Task: estimate the r²SCAN+rVV10 result for Sc5As2S in Pnma.
Answer: cell volume per atom 18.8 Å³ per atom

Q: What does r²SCAN+rVV10 give for NaCl-type DyBi?
A: The ΔE_f is -1.13 eV atom⁻¹.
Experimentally, it has a formation enthalpy of -45 kcal/mol (NaCl type).

Task: estimate the DFT (r2SCAN) result for the (001) surface of Pd3Ag5 in Cmmm.
Answer: specific surface energy 1.28 J/m²

Q: What does DFT (r2SCAN) give for K3AsSe3 in P2_13?
A: The cell volume per atom is 33.1 Å³ per atom.

Task: estimate the r²SCAN+rVV10 result for the (201) surface of Co2Ir in Cm.
Answer: specific surface energy 2.85 J/m²

Task: estimate the DFT (r2SCAN) result for Zr6CN3 in R3.
Answer: cell volume per atom 14.7 Å³ per atom

Task: estimate the DFT (r2SCAN) result for a dilute Ni solute in Nb48NiSi15 in P1.
Answer: dissolution energy of the dopant -0.01 eV, dopant solution energy at the solubility limit 0.70 eV, solute misfit volume ΔV -2.0 Å3 and dopant–vacancy binding energy 0.05 eV

Q: What does DFT (r2SCAN) give for Y2AgGa3 in P3m1?
A: The elongation ratio of the Wulff shape is 1, the flatness of the Wulff polyhedron is 1.151, the percentage of total facet area from the dominant form in the equilibrium morphology is 29 %, the ⟨γ⟩_Wulff is 1.24 J/m², the nanoparticle formation energy (size 5 nm) is -0.444 eV atom⁻¹ and the equilibrium crystal shape (ECS) sphericity Ψ is 0.95.

Q: What does r²SCAN+U give for CoCO3 in R-3c?
A: The ΔE_f is -1.52 eV atom⁻¹.
When it is measured, the formation enthalpy is -170 kcal/mol (298 K).

Q: What does DFT (r2SCAN) give for the (210) Nb5GaSb2 surface in I4/mcm?
A: The specific surface energy is 1.85 J/m².

Task: estimate the DFT (r2SCAN) result for ordered Ge0.125Si0.875O2 in P3_121.
Answer: net magnetization 0.00 Bohr magnetons per atom

Task: estimate the DFT (r2SCAN) result for Ba2Sr(PO4)2 in R-3m.
Answer: shear modulus μ 39 GPa and Young's modulus 101 GPa

Task: estimate the the study of doping limits (r²SCAN+rVV10, against HSE06's band edges) result for ordered Sb2Se2.625S0.375 in P-1.
Answer: depth of the n-type pinning level below the bottom of the conduction band 0.34 eV, p-type pinning energy relative to the VBM 0.10 eV and higher of the two doping limits, each measured into the gap from its band edge 0.34 eV

Q: What does DD-RSH-CAM with spin-orbit coupling give for wolframite-type ScTaO4 in P2/c?
A: The theoretical DD-RSH-CAM minimum direct gap minus fundamental gap is 0.00 eV.

Q: What does r²SCAN+rVV10 give for Ba5Nb2O9(O2) in C2/c?
A: The shear modulus μ is 42 GPa and the Young's modulus is 109 GPa.

Q: What does DFT (r2SCAN) give for the (101) surface of Sr2BiO4 in Pbam?
A: The specific surface energy is 0.69 J/m².

Q: What does PBE0 give for ScNb3O9 in C2/c?
A: The ΔE_f is -2.89 eV atom⁻¹.

Task: estimate the DFT (r2SCAN) result for LuGa(BO3)2 in R-3.
Answer: shear modulus μ 88 GPa and Young's modulus 228 GPa

Task: estimate the DFT (r2SCAN) result for the (010) Rh5Ga2As surface in Pbam.
Answer: specific surface energy 1.86 J/m²

Q: What does DFT (r2SCAN) give for Ho6NpO12 in R-3 (remark: 4f moments left out; the magnetic order is undecided)?
A: The max. atomic moment is 1.02 Bohr magnetons, the saturation magnetisation μ_0M_s is 0.04 T and the energy advantage of parallel spin alignment over the best alternative arrangement is 0.0 meV per magnetic atom.

Q: What does DFT (r2SCAN) give for Hf2(CN2)N2 in P-3m1?
A: The shear modulus μ is 32 GPa and the Young's modulus is 89 GPa.

Q: What does hybrid DFT (HSE06) give for Cu8SnS6 in Pmn2_1?
A: The net magnetization is 0.00 Bohr magnetons per atom.

Task: estimate the r²SCAN+rVV10 result for Sc6ReSb2 in P-62m.
Answer: shear modulus μ 51 GPa and Young's modulus 126 GPa

Task: estimate the DFT (r2SCAN) result for the (10-10) hexagonal Laves phase HoOs2 surface.
Answer: work function 3.21 eV

Q: What does DFT (r2SCAN) give for ordered Cd0.5Zn0.5Se in P-4m2?
A: The shear modulus μ is 21 GPa and the Young's modulus is 56 GPa.

Q: What does DFT (r2SCAN) give for the (112) surface of SrAl4 in I4/mmm?
A: The r²SCAN ΔE_ads(O) is -2.092 eV.

Q: What does DFT (r2SCAN) give for a Co interstitial defect (Co(i)) in IrN2 in P2_1/c?
A: The relaxation volume of one Co interstitial is 15.2 Å3 and the change in total cell magnetisation on addition of one cobalt atom is 2.99 Bohr magnetons.

Task: estimate the DFT (r2SCAN) result for Li24FeNb7O32 in R3m (remark: the magnetic order is undecided).
Answer: max. atomic moment 2.25 Bohr magnetons, saturation magnetisation μ_0M_s 0.06 T and energy advantage of parallel spin alignment over the best alternative arrangement 0.0 meV per magnetic atom

Q: What does DFT (r2SCAN) give for the (10-10) surface of Ta2SiC in P63/mmc?
A: The specific surface energy is 2.06 J/m².

Task: estimate the r²SCAN+D4 result for the (0001) 3R-NbS2 surface.
Answer: specific surface energy 0.15 J/m²

Task: estimate the DFT (r2SCAN) result for Ni2TaAl in Fm-3m.
Answer: B_0 211 GPa

Q: What does DFT (r2SCAN) give for BaCaGdBiO6 in P-1 (remark: the magnetic order is undecided)?
A: The max. atomic moment is 6.82 Bohr magnetons, the saturation magnetisation μ_0M_s is 0.00 T and the energy advantage of parallel spin alignment over the best alternative arrangement is 0.0 meV per magnetic atom.